Calculated properties

formula  symmetry  case  functional  formation energy [eV/atom]
Cd4AsPI2  I-42m  -  r2SCAN+rVV10  -0.3
SmScS<sub>2</sub>  #166  -  r2SCAN meta-GGA  -2.2
Sn<sub>2</sub>NbSiS<sub>6</sub>  #2  -  r2SCAN+rVV10  -0.8
RbLiO<sub>2</sub>  #67  -  r2SCAN meta-GGA  -1.3
LaGeP<sub>2</sub>  #2  NSP calculation  r2SCAN+rVV10  -0.8
LiCdCo<sub>2</sub>Mn<sub>4</sub>S<sub>8</sub>  #111  -  r2SCAN meta-GGA  -0.9
Sr<sub>7</sub>Sc<sub>6</sub>TiO<sub>18</sub>  #148  -  r2SCAN meta-GGA  -3.4
VMn<sub>2</sub>  #139  -  r2SCAN meta-GGA  -0.2